Computed values

optB88-vdW//rev-vdW-DF2 gives the reaction Ru(CH3C(O)CHC(CH2)O)(acac)2* → Ru(acac)2* + CH3C(O)CHC(CH2)O* on Ru(10-15) (acac: acetylacetonate) (remark: this method puts whole depositions too far uphill) a reaction energy (each species adsorbed separately) of -1.01 eV.